Relaxed structures from a DFT study of an adlayer of Cp on Mo/Si-terminated tetragonal MoSi2(110)

They can include metastable forms and reference structures, such as a clean host or a free molecule. Learned potentials proposed many of the starting structures, and made any amorphous part.

A slab (C5H5Mo36Si72), relaxed in rev-vdW-DF2 with the first 54 atoms held:
118
Lattice="13.6297 0 0 -6.8034 11.8102 0 0 0 25" pbc="T T F"
Si 3.422 0.648 6
Si 7.966 0.648 6
Si 12.509 0.648 6
Mo 1.138 1.968 6
Mo 5.681 1.968 6
Mo 10.224 1.968 6
Si -1.147 3.289 6
Si 3.396 3.289 6
Si 7.94 3.289 6
Si 1.154 4.585 6
Si 5.698 4.585 6
Si 10.241 4.585 6
Mo -1.13 5.905 6
Mo 3.413 5.905 6
Mo 7.956 5.905 6
Si -3.415 7.226 6
Si 1.129 7.226 6
Si 5.672 7.226 6
Si -1.113 8.521 6
Si 3.43 8.521 6
Si 7.973 8.521 6
Mo -3.398 9.842 6
Mo 1.145 9.842 6
Mo 5.689 9.842 6
Si -5.683 11.162 6
Si -1.139 11.162 6
Si 3.404 11.162 6
Mo 0 0 8.274
Mo 4.543 0 8.274
Mo 9.086 0 8.274
Si 2.259 1.321 8.274
Si 6.802 1.321 8.274
Si 11.345 1.321 8.274
Si 0.017 2.616 8.274
Si 4.56 2.616 8.274
Si 9.103 2.616 8.274
Mo -2.268 3.937 8.274
Mo 2.275 3.937 8.274
Mo 6.819 3.937 8.274
Si -0.009 5.257 8.274
Si 4.534 5.257 8.274
Si 9.077 5.257 8.274
Si -2.251 6.553 8.274
Si 2.292 6.553 8.274
Si 6.835 6.553 8.274
Mo -4.536 7.873 8.274
Mo 0.008 7.873 8.274
Mo 4.551 7.873 8.274
Si -2.277 9.194 8.274
Si 2.266 9.194 8.274
Si 6.809 9.194 8.274
Si -4.519 10.49 8.274
Si 0.024 10.49 8.274
Si 4.568 10.49 8.274
Si 12.518 0.649 10.549
Mo 10.213 1.947 10.543
Mo 1.143 1.968 10.513
Mo 5.695 1.958 10.532
Mo -1.131 5.904 10.503
Mo 3.415 5.897 10.514
Mo 7.954 5.909 10.513
Mo -3.406 9.839 10.513
Mo 5.674 9.848 10.53
Si 3.42 0.644 10.563
Si 7.977 0.646 10.597
Si -1.136 3.296 10.559
Si 3.4 3.285 10.573
Si 7.937 3.297 10.55
Si 1.156 4.581 10.565
Si 5.695 4.589 10.563
Si 10.242 4.597 10.559
Si -3.419 7.225 10.565
Si 1.125 7.216 10.563
Si 5.669 7.222 10.563
Si -1.12 8.514 10.562
Si 3.429 8.514 10.553
Si 7.968 8.522 10.572
Mo 1.16 9.868 10.561
Si -5.677 11.162 10.562
Si -1.145 11.158 10.554
Si 3.398 11.171 10.596
Mo 0.003 0.002 12.695
Mo -2.264 3.944 12.69
Mo 2.271 3.93 12.712
Mo 6.819 3.938 12.697
Mo 0.005 7.87 12.705
Mo 4.534 7.873 12.702
Mo 9.088 7.866 12.712
Mo -2.253 11.795 12.702
Si 2.242 1.315 12.823
Si 6.753 1.362 12.824
Si 11.446 1.406 12.771
Si 0.063 2.61 12.841
Si 9.129 2.741 12.774
Si -0.044 5.273 12.818
Si 4.512 5.267 12.838
Si 9.047 5.293 12.84
Si -2.222 6.532 12.819
Si 2.315 6.498 12.836
Si 6.838 6.534 12.823
Si 2.245 9.051 12.81
Si -2.339 9.185 12.835
Si -0.095 10.395 12.815
Si -4.501 10.476 12.837
Si 4.632 10.47 12.82
Si 4.57 2.605 12.851
Si 6.794 9.197 12.851
Mo 9.188 0.145 13.276
C 8.022 0.387 15.319
C 10.307 0.701 15.284
C 9.051 1.375 15.288
C 1.838 10.915 15.338
C 3.249 11.108 15.313
H 6.953 0.576 15.398
H 11.286 1.17 15.36
H 8.899 2.45 15.366
H 1.326 9.961 15.416
H 3.998 10.322 15.39

A slab (C5H5Mo36Si72), relaxed in rev-vdW-DF2 with the first 54 atoms held:
118
Lattice="13.6297 0 0 -6.8034 11.8102 0 0 0 25" pbc="T T F"
Si 3.422 0.648 6
Si 7.966 0.648 6
Si 12.509 0.648 6
Mo 1.138 1.968 6
Mo 5.681 1.968 6
Mo 10.224 1.968 6
Si -1.147 3.289 6
Si 3.396 3.289 6
Si 7.94 3.289 6
Si 1.154 4.585 6
Si 5.698 4.585 6
Si 10.241 4.585 6
Mo -1.13 5.905 6
Mo 3.413 5.905 6
Mo 7.956 5.905 6
Si -3.415 7.226 6
Si 1.129 7.226 6
Si 5.672 7.226 6
Si -1.113 8.521 6
Si 3.43 8.521 6
Si 7.973 8.521 6
Mo -3.398 9.842 6
Mo 1.145 9.842 6
Mo 5.689 9.842 6
Si -5.683 11.162 6
Si -1.139 11.162 6
Si 3.404 11.162 6
Mo 0 0 8.274
Mo 4.543 0 8.274
Mo 9.086 0 8.274
Si 2.259 1.321 8.274
Si 6.802 1.321 8.274
Si 11.345 1.321 8.274
Si 0.017 2.616 8.274
Si 4.56 2.616 8.274
Si 9.103 2.616 8.274
Mo -2.268 3.937 8.274
Mo 2.275 3.937 8.274
Mo 6.819 3.937 8.274
Si -0.009 5.257 8.274
Si 4.534 5.257 8.274
Si 9.077 5.257 8.274
Si -2.251 6.553 8.274
Si 2.292 6.553 8.274
Si 6.835 6.553 8.274
Mo -4.536 7.873 8.274
Mo 0.008 7.873 8.274
Mo 4.551 7.873 8.274
Si -2.277 9.194 8.274
Si 2.266 9.194 8.274
Si 6.809 9.194 8.274
Si -4.519 10.49 8.274
Si 0.024 10.49 8.274
Si 4.568 10.49 8.274
Si 12.535 0.638 10.522
Mo 1.149 1.971 10.505
Mo 5.675 1.969 10.508
Si 7.915 3.298 10.53
Mo -1.131 5.892 10.534
Mo 3.414 5.913 10.513
Mo 7.955 5.902 10.52
Mo -3.399 9.836 10.516
Mo 1.142 9.844 10.52
Mo 5.685 9.849 10.526
Si 3.424 0.644 10.562
Si 7.953 0.64 10.57
Mo 10.229 1.982 10.569
Si -1.12 3.289 10.564
Si 3.4 3.293 10.56
Si 1.16 4.591 10.57
Si 5.682 4.595 10.563
Si 10.245 4.583 10.6
Si -3.414 7.221 10.573
Si 1.13 7.23 10.568
Si 5.669 7.234 10.575
Si -1.115 8.519 10.569
Si 3.428 8.528 10.569
Si 7.973 8.517 10.575
Si -5.669 11.155 10.564
Si -1.141 11.156 10.568
Si 3.4 11.162 10.595
Mo 0.03 0.012 12.694
Si 11.468 1.297 12.73
Mo 2.295 3.946 12.707
Mo 6.789 3.938 12.699
Mo 0.007 7.869 12.716
Mo 4.543 7.897 12.72
Mo 9.094 7.853 12.721
Mo -2.273 11.799 12.709
Mo 9.064 0.021 12.752
Si 2.266 1.33 12.815
Si 6.718 1.327 12.805
Si 0.104 2.605 12.814
Si 4.559 2.607 12.817
Si 8.963 2.632 12.766
Mo 11.365 3.911 12.809
Si -0.016 5.276 12.836
Si 4.511 5.303 12.837
Si 9.038 5.263 12.839
Si -2.239 6.519 12.839
Si 2.312 6.541 12.827
Si 6.84 6.543 12.828
Si -2.297 9.198 12.822
Si 2.247 9.233 12.825
Si 6.796 9.216 12.831
Si -4.495 10.451 12.839
Si 0.043 10.481 12.835
Si 4.596 10.501 12.881
C 9.504 1.809 14.572
C 10.949 2.254 14.551
H 9.306 0.72 14.82
H 11.707 1.605 15.039
C 10.926 3.651 15.068
C 8.776 2.81 15.383
H -1.813 4.097 15.518
C 9.618 3.864 15.646
H 7.724 2.735 15.656
H 9.339 4.765 16.194

A slab (C5H5Mo36Si72), relaxed in rev-vdW-DF2 with the first 54 atoms held:
118
Lattice="13.6297 0 0 -6.8034 11.8102 0 0 0 25" pbc="T T F"
Si 3.422 0.648 6
Si 7.966 0.648 6
Si 12.509 0.648 6
Mo 1.138 1.968 6
Mo 5.681 1.968 6
Mo 10.224 1.968 6
Si -1.147 3.289 6
Si 3.396 3.289 6
Si 7.94 3.289 6
Si 1.154 4.585 6
Si 5.698 4.585 6
Si 10.241 4.585 6
Mo -1.13 5.905 6
Mo 3.413 5.905 6
Mo 7.956 5.905 6
Si -3.415 7.226 6
Si 1.129 7.226 6
Si 5.672 7.226 6
Si -1.113 8.521 6
Si 3.43 8.521 6
Si 7.973 8.521 6
Mo -3.398 9.842 6
Mo 1.145 9.842 6
Mo 5.689 9.842 6
Si -5.683 11.162 6
Si -1.139 11.162 6
Si 3.404 11.162 6
Mo 0 0 8.274
Mo 4.543 0 8.274
Mo 9.086 0 8.274
Si 2.259 1.321 8.274
Si 6.802 1.321 8.274
Si 11.345 1.321 8.274
Si 0.017 2.616 8.274
Si 4.56 2.616 8.274
Si 9.103 2.616 8.274
Mo -2.268 3.937 8.274
Mo 2.275 3.937 8.274
Mo 6.819 3.937 8.274
Si -0.009 5.257 8.274
Si 4.534 5.257 8.274
Si 9.077 5.257 8.274
Si -2.251 6.553 8.274
Si 2.292 6.553 8.274
Si 6.835 6.553 8.274
Mo -4.536 7.873 8.274
Mo 0.008 7.873 8.274
Mo 4.551 7.873 8.274
Si -2.277 9.194 8.274
Si 2.266 9.194 8.274
Si 6.809 9.194 8.274
Si -4.519 10.49 8.274
Si 0.024 10.49 8.274
Si 4.568 10.49 8.274
Mo 1.135 1.957 10.535
Mo 5.686 1.969 10.51
Mo 10.221 1.971 10.512
Mo -1.131 5.907 10.523
Mo 3.416 5.907 10.507
Mo 7.955 5.906 10.514
Mo -3.394 9.842 10.518
Mo 1.145 9.842 10.516
Mo 5.693 9.842 10.52
Si 3.425 0.649 10.563
Si 7.966 0.647 10.564
Si 12.52 0.648 10.599
Si -1.146 3.286 10.59
Si 3.397 3.291 10.56
Si 7.941 3.289 10.571
Si 1.15 4.575 10.576
Si 5.694 4.585 10.568
Si 10.236 4.589 10.561
Si -3.413 7.227 10.571
Si 1.13 7.223 10.565
Si 5.671 7.224 10.56
Si -1.112 8.521 10.571
Si 3.428 8.521 10.563
Si 7.973 8.524 10.571
Si -5.683 11.156 10.586
Si -1.134 11.164 10.568
Si 3.408 11.165 10.562
Mo 4.549 0.011 12.713
Mo 9.094 0.007 12.71
Mo 2.289 3.937 12.708
Mo 6.815 3.939 12.715
Mo 11.333 3.954 12.715
Mo -4.537 7.877 12.719
Mo 0.016 7.876 12.718
Mo 4.549 7.869 12.709
Si 2.259 1.34 12.788
Si 6.785 1.337 12.814
Si 11.336 1.349 12.812
Si 4.58 2.611 12.809
Si 9.108 2.595 12.821
Si -0.03 5.26 12.827
Si 4.515 5.272 12.817
Si 9.059 5.279 12.823
Si -2.236 6.548 12.826
Si 2.31 6.538 12.808
Si 6.858 6.545 12.813
Si -2.298 9.214 12.828
Si 2.257 9.205 12.816
Si 6.778 9.18 12.82
Si -4.482 10.487 12.83
Si 0.051 10.477 12.823
Si 4.569 10.48 12.806
Mo 6.806 11.782 12.811
Si 0.023 2.698 13.126
C 0.473 0.892 15.084
C 0.048 2.327 15.147
C 12.949 0.101 15.286
H 1.481 0.56 15.332
C 12.276 2.292 15.549
H 6.16 10.851 15.531
C 11.831 0.988 15.556
H 0.721 3.068 15.592
H 11.659 3.178 15.716
H 10.81 0.663 15.751

A slab (C5H5Mo36Si72), relaxed in rev-vdW-DF2 with the first 54 atoms held:
118
Lattice="13.6297 0 0 -6.8034 11.8102 0 0 0 25" pbc="T T F"
Si 3.422 0.648 6
Si 7.966 0.648 6
Si 12.509 0.648 6
Mo 1.138 1.968 6
Mo 5.681 1.968 6
Mo 10.224 1.968 6
Si -1.147 3.289 6
Si 3.396 3.289 6
Si 7.94 3.289 6
Si 1.154 4.585 6
Si 5.698 4.585 6
Si 10.241 4.585 6
Mo -1.13 5.905 6
Mo 3.413 5.905 6
Mo 7.956 5.905 6
Si -3.415 7.226 6
Si 1.129 7.226 6
Si 5.672 7.226 6
Si -1.113 8.521 6
Si 3.43 8.521 6
Si 7.973 8.521 6
Mo -3.398 9.842 6
Mo 1.145 9.842 6
Mo 5.689 9.842 6
Si -5.683 11.162 6
Si -1.139 11.162 6
Si 3.404 11.162 6
Mo 0 0 8.274
Mo 4.543 0 8.274
Mo 9.086 0 8.274
Si 2.259 1.321 8.274
Si 6.802 1.321 8.274
Si 11.345 1.321 8.274
Si 0.017 2.616 8.274
Si 4.56 2.616 8.274
Si 9.103 2.616 8.274
Mo -2.268 3.937 8.274
Mo 2.275 3.937 8.274
Mo 6.819 3.937 8.274
Si -0.009 5.257 8.274
Si 4.534 5.257 8.274
Si 9.077 5.257 8.274
Si -2.251 6.553 8.274
Si 2.292 6.553 8.274
Si 6.835 6.553 8.274
Mo -4.536 7.873 8.274
Mo 0.008 7.873 8.274
Mo 4.551 7.873 8.274
Si -2.277 9.194 8.274
Si 2.266 9.194 8.274
Si 6.809 9.194 8.274
Si -4.519 10.49 8.274
Si 0.024 10.49 8.274
Si 4.568 10.49 8.274
Mo 1.137 1.97 10.523
Mo 5.684 1.97 10.507
Mo 10.223 1.969 10.513
Mo -1.126 5.905 10.518
Mo 3.413 5.905 10.516
Mo 7.96 5.905 10.52
Mo -3.401 9.831 10.534
Mo 1.151 9.842 10.51
Mo 5.685 9.845 10.513
Si 3.418 0.638 10.576
Si 7.962 0.649 10.568
Si 12.503 0.653 10.561
Si -1.146 3.29 10.571
Si 3.398 3.286 10.565
Si 7.939 3.287 10.56
Si 1.156 4.584 10.571
Si 5.696 4.584 10.563
Si 10.24 4.587 10.57
Si -3.415 7.219 10.585
Si 1.134 7.227 10.568
Si 5.676 7.229 10.563
Si -1.111 8.523 10.562
Si 3.431 8.521 10.564
Si 7.985 8.522 10.599
Si -5.682 11.159 10.59
Si -1.139 11.164 10.56
Si 3.406 11.163 10.571
Mo 4.557 0.001 12.708
Mo 9.083 0.002 12.715
Mo 13.6 0.018 12.715
Mo -2.27 3.94 12.719
Mo 2.284 3.939 12.718
Mo 6.817 3.932 12.709
Mo 0.014 7.884 12.713
Mo 4.558 7.88 12.71
Si 2.238 1.323 12.827
Si 6.782 1.335 12.817
Si 11.327 1.342 12.823
Si 0.032 2.612 12.826
Si 4.578 2.601 12.808
Si 9.126 2.608 12.813
Si 9.046 5.243 12.819
Si -0.03 5.277 12.828
Si 4.525 5.268 12.816
Si -2.214 6.55 12.83
Si 2.319 6.54 12.823
Si 6.838 6.544 12.806
Mo 9.075 7.845 12.811
Si -2.276 9.213 12.787
Si 2.249 9.21 12.814
Si 6.801 9.223 12.814
Si 0.044 10.484 12.809
Si 4.573 10.469 12.822
Si -4.514 10.573 13.128
C -4.052 8.763 15.079
C -4.483 10.196 15.149
C 8.427 7.967 15.282
H -3.043 8.434 15.326
H 8.446 6.908 15.528
C 7.307 8.85 15.56
C 7.747 10.155 15.557
H -3.811 10.938 15.595
H 7.129 11.039 15.729
H 6.288 8.52 15.755

A slab (C5H5Mo36Si72), relaxed in rev-vdW-DF2 with the first 54 atoms held:
118
Lattice="13.6297 0 0 -6.8034 11.8102 0 0 0 25" pbc="T T F"
Si 3.422 0.648 6
Si 7.966 0.648 6
Si 12.509 0.648 6
Mo 1.138 1.968 6
Mo 5.681 1.968 6
Mo 10.224 1.968 6
Si -1.147 3.289 6
Si 3.396 3.289 6
Si 7.94 3.289 6
Si 1.154 4.585 6
Si 5.698 4.585 6
Si 10.241 4.585 6
Mo -1.13 5.905 6
Mo 3.413 5.905 6
Mo 7.956 5.905 6
Si -3.415 7.226 6
Si 1.129 7.226 6
Si 5.672 7.226 6
Si -1.113 8.521 6
Si 3.43 8.521 6
Si 7.973 8.521 6
Mo -3.398 9.842 6
Mo 1.145 9.842 6
Mo 5.689 9.842 6
Si -5.683 11.162 6
Si -1.139 11.162 6
Si 3.404 11.162 6
Mo 0 0 8.274
Mo 4.543 0 8.274
Mo 9.086 0 8.274
Si 2.259 1.321 8.274
Si 6.802 1.321 8.274
Si 11.345 1.321 8.274
Si 0.017 2.616 8.274
Si 4.56 2.616 8.274
Si 9.103 2.616 8.274
Mo -2.268 3.937 8.274
Mo 2.275 3.937 8.274
Mo 6.819 3.937 8.274
Si -0.009 5.257 8.274
Si 4.534 5.257 8.274
Si 9.077 5.257 8.274
Si -2.251 6.553 8.274
Si 2.292 6.553 8.274
Si 6.835 6.553 8.274
Mo -4.536 7.873 8.274
Mo 0.008 7.873 8.274
Mo 4.551 7.873 8.274
Si -2.277 9.194 8.274
Si 2.266 9.194 8.274
Si 6.809 9.194 8.274
Si -4.519 10.49 8.274
Si 0.024 10.49 8.274
Si 4.568 10.49 8.274
Mo 1.14 1.967 10.511
Mo 5.679 1.976 10.515
Mo 10.226 1.961 10.526
Mo -1.125 5.908 10.511
Mo 3.414 5.906 10.519
Mo 7.949 5.895 10.531
Mo -3.4 9.839 10.512
Mo 5.689 9.842 10.521
Mo 1.151 9.85 10.527
Si 3.418 0.646 10.558
Si 7.976 0.647 10.576
Si 12.509 0.649 10.569
Si -1.14 3.29 10.557
Si 3.397 3.289 10.57
Si 7.935 3.287 10.586
Si 1.154 4.586 10.569
Si 5.692 4.586 10.582
Si 10.245 4.581 10.56
Si -3.413 7.225 10.564
Si 1.131 7.228 10.566
Si 5.672 7.224 10.577
Si -1.113 8.52 10.564
Si 3.43 8.524 10.575
Si 7.972 8.517 10.569
Si -5.681 11.161 10.567
Si -1.142 11.161 10.556
Si 3.407 11.164 10.589
Mo 0.004 0.002 12.713
Mo -2.252 3.941 12.698
Mo 2.276 3.937 12.714
Mo -4.533 7.869 12.713
Mo 0.008 7.875 12.711
Mo 4.55 7.876 12.723
Mo -2.27 11.808 12.698
Mo 9.056 0.014 12.778
Si 2.239 1.336 12.819
Si 6.76 1.288 12.781
Si 11.361 1.35 12.816
Si 0.042 2.606 12.816
Si 4.556 2.586 12.819
Mo 6.831 3.913 12.769
Si -0.02 5.279 12.823
Si 4.517 5.27 12.842
Si 9.085 5.271 12.799
Si -2.225 6.544 12.812
Si 2.316 6.543 12.827
Si 6.858 6.537 12.842
Si -2.298 9.202 12.814
Si 2.242 9.211 12.84
Si 6.787 9.206 12.832
Si -4.505 10.468 12.819
Si 0.016 10.473 12.802
Si 4.585 10.479 12.837
Si 9.145 2.664 12.909
C 9.06 2.562 15.194
C 8.896 1.131 15.298
C 7.762 3.156 15.339
H 9.708 0.411 15.428
H 9.999 3.082 15.384
C 7.522 0.873 15.464
C 6.825 2.111 15.481
H 7.564 4.223 15.466
H 5.756 2.233 15.632
H 0.269 11.701 15.598

A slab (C10H10Mo36Si72), relaxed in rev-vdW-DF2 with the first 54 atoms held:
128
Lattice="13.6297 0 0 -6.8034 11.8102 0 0 0 25" pbc="T T F"
Si 3.422 0.648 6
Si 7.966 0.648 6
Si 12.509 0.648 6
Mo 1.138 1.968 6
Mo 5.681 1.968 6
Mo 10.224 1.968 6
Si -1.147 3.289 6
Si 3.396 3.289 6
Si 7.94 3.289 6
Si 1.154 4.585 6
Si 5.698 4.585 6
Si 10.241 4.585 6
Mo -1.13 5.905 6
Mo 3.413 5.905 6
Mo 7.956 5.905 6
Si -3.415 7.226 6
Si 1.129 7.226 6
Si 5.672 7.226 6
Si -1.113 8.521 6
Si 3.43 8.521 6
Si 7.973 8.521 6
Mo -3.398 9.842 6
Mo 1.145 9.842 6
Mo 5.689 9.842 6
Si -5.683 11.162 6
Si -1.139 11.162 6
Si 3.404 11.162 6
Mo 0 0 8.274
Mo 4.543 0 8.274
Mo 9.086 0 8.274
Si 2.259 1.321 8.274
Si 6.802 1.321 8.274
Si 11.345 1.321 8.274
Si 0.017 2.616 8.274
Si 4.56 2.616 8.274
Si 9.103 2.616 8.274
Mo -2.268 3.937 8.274
Mo 2.275 3.937 8.274
Mo 6.819 3.937 8.274
Si -0.009 5.257 8.274
Si 4.534 5.257 8.274
Si 9.077 5.257 8.274
Si -2.251 6.553 8.274
Si 2.292 6.553 8.274
Si 6.835 6.553 8.274
Mo -4.536 7.873 8.274
Mo 0.008 7.873 8.274
Mo 4.551 7.873 8.274
Si -2.277 9.194 8.274
Si 2.266 9.194 8.274
Si 6.809 9.194 8.274
Si -4.519 10.49 8.274
Si 0.024 10.49 8.274
Si 4.568 10.49 8.274
Si 3.451 0.637 10.527
Mo 5.69 1.961 10.502
Mo 10.209 1.968 10.497
Si -1.18 3.296 10.517
Mo -1.137 5.892 10.52
Mo 7.945 5.92 10.526
Si 7.983 8.528 10.547
Mo -3.391 9.847 10.516
Mo 1.159 9.823 10.527
Si 3.394 11.163 10.542
Si 7.959 0.649 10.555
Si 12.481 0.657 10.554
Mo 1.131 1.95 10.553
Si 3.402 3.282 10.563
Si 7.936 3.291 10.556
Si 1.15 4.575 10.586
Si 5.698 4.586 10.552
Si 10.219 4.592 10.567
Mo 3.429 5.928 10.571
Si -3.408 7.231 10.566
Si 1.125 7.213 10.551
Si 5.667 7.239 10.601
Si -1.112 8.508 10.568
Si 3.444 8.514 10.603
Mo 5.681 9.835 10.551
Si -1.116 11.148 10.566
Si -5.672 11.172 10.592
Si -0.101 2.645 12.718
Mo 2.29 3.899 12.736
Mo 11.318 3.915 12.687
Mo 6.815 3.957 12.691
Mo 0.022 7.83 12.701
Mo -4.529 7.904 12.691
Mo -2.221 11.806 12.688
Mo 2.268 11.799 12.682
Mo -0.006 0.041 12.777
Si 2.389 1.28 12.773
Si 6.812 1.339 12.836
Si 11.248 1.357 12.815
Si 4.64 2.566 12.805
Si 9.068 2.597 12.813
Si 4.518 5.102 12.818
Si 2.132 6.396 12.819
Si -2.257 6.531 12.841
Si 6.905 6.554 12.812
Si -2.263 9.188 12.831
Si 2.22 9.223 12.813
Si 6.924 9.305 12.768
Si 4.578 10.627 12.761
Si -0.097 5.222 12.903
Si 9.063 5.298 12.876
Si 0.039 10.442 12.874
Si -4.435 10.495 12.854
Mo 4.671 8.043 13.246
C 0.402 1.682 14.53
C 1.857 2.092 14.565
H 2.075 3.18 14.805
H -0.344 2.352 15.012
C 0.379 0.287 15.057
C 4.126 7.004 15.309
C 5.536 7.208 15.288
C 3.496 8.281 15.288
C 5.78 8.613 15.253
H 6.755 9.091 15.331
C 4.517 9.277 15.253
H 4.349 10.35 15.335
C 2.546 1.086 15.408
H 3.62 6.046 15.388
H 6.29 6.427 15.372
H 2.426 8.461 15.37
H 6.304 11.715 15.544
C 1.679 0.055 15.663
H 3.597 1.133 15.689
H -4.869 10.965 16.224

A slab (C10H10Mo36Si72), relaxed in rev-vdW-DF2 with the first 54 atoms held:
128
Lattice="13.6297 0 0 -6.8034 11.8102 0 0 0 25" pbc="T T F"
Si 3.422 0.648 6
Si 7.966 0.648 6
Si 12.509 0.648 6
Mo 1.138 1.968 6
Mo 5.681 1.968 6
Mo 10.224 1.968 6
Si -1.147 3.289 6
Si 3.396 3.289 6
Si 7.94 3.289 6
Si 1.154 4.585 6
Si 5.698 4.585 6
Si 10.241 4.585 6
Mo -1.13 5.905 6
Mo 3.413 5.905 6
Mo 7.956 5.905 6
Si -3.415 7.226 6
Si 1.129 7.226 6
Si 5.672 7.226 6
Si -1.113 8.521 6
Si 3.43 8.521 6
Si 7.973 8.521 6
Mo -3.398 9.842 6
Mo 1.145 9.842 6
Mo 5.689 9.842 6
Si -5.683 11.162 6
Si -1.139 11.162 6
Si 3.404 11.162 6
Mo 0 0 8.274
Mo 4.543 0 8.274
Mo 9.086 0 8.274
Si 2.259 1.321 8.274
Si 6.802 1.321 8.274
Si 11.345 1.321 8.274
Si 0.017 2.616 8.274
Si 4.56 2.616 8.274
Si 9.103 2.616 8.274
Mo -2.268 3.937 8.274
Mo 2.275 3.937 8.274
Mo 6.819 3.937 8.274
Si -0.009 5.257 8.274
Si 4.534 5.257 8.274
Si 9.077 5.257 8.274
Si -2.251 6.553 8.274
Si 2.292 6.553 8.274
Si 6.835 6.553 8.274
Mo -4.536 7.873 8.274
Mo 0.008 7.873 8.274
Mo 4.551 7.873 8.274
Si -2.277 9.194 8.274
Si 2.266 9.194 8.274
Si 6.809 9.194 8.274
Si -4.519 10.49 8.274
Si 0.024 10.49 8.274
Si 4.568 10.49 8.274
Si 12.5 0.658 10.546
Mo 1.119 1.976 10.517
Mo 5.675 1.957 10.508
Si 7.93 3.28 10.549
Si 1.156 4.582 10.539
Mo -1.15 5.888 10.533
Mo 7.953 5.901 10.544
Si -3.413 7.234 10.547
Si 1.14 7.223 10.545
Si 7.978 8.528 10.548
Mo -3.398 9.842 10.507
Mo 1.16 9.83 10.515
Mo 5.683 9.816 10.533
Si 3.4 11.163 10.537
Si 3.414 0.645 10.565
Si 7.954 0.643 10.554
Mo 10.231 1.999 10.552
Si -1.16 3.3 10.594
Si 3.397 3.277 10.555
Si 5.694 4.572 10.55
Si 10.249 4.583 10.605
Mo 3.435 5.925 10.552
Si 5.665 7.231 10.606
Si -1.111 8.532 10.553
Si 3.445 8.516 10.592
Si -5.675 11.169 10.553
Si -1.137 11.154 10.565
Mo 13.605 0.017 12.669
Mo 2.269 3.941 12.673
Mo 6.807 3.916 12.696
Mo 0.036 7.861 12.669
Mo 9.091 7.872 12.682
Mo -2.272 11.788 12.691
Mo 2.291 11.808 12.671
Si 11.318 1.249 12.835
Si 8.938 2.501 12.822
Si 0.081 2.602 12.813
Si 4.516 5.045 12.827
Si 0.056 5.317 12.765
Si 9.046 5.282 12.819
Si 2.249 6.497 12.828
Si 6.869 6.536 12.822
Si -2.214 6.694 12.774
Si -2.287 9.214 12.836
Si 2.222 9.245 12.809
Si 6.909 9.295 12.776
Si -4.496 10.491 12.835
Si 4.587 10.578 12.761
Si 2.236 1.321 12.856
Si 6.743 1.281 12.852
Si 4.559 2.541 12.851
Si 0.039 10.47 12.855
Mo -2.176 4.108 13.289
Mo 4.631 8.049 13.288
C -1.358 3.237 15.331
C 10.293 4.419 15.333
C -1.04 4.627 15.293
C -2.264 5.359 15.296
C 5.415 7.16 15.337
C 3.469 8.395 15.326
C 5.772 8.54 15.299
C 4.567 9.305 15.289
H 4.495 10.389 15.35
H 10.294 2.182 15.433
H -0.646 2.417 15.398
C 10.852 3.11 15.358
H 9.234 4.656 15.405
H -0.038 5.049 15.356
H 3.417 6.154 15.435
H 6.102 6.319 15.41
H -2.366 6.44 15.366
C 3.994 7.071 15.358
H 2.416 8.663 15.391
H 6.784 8.934 15.37
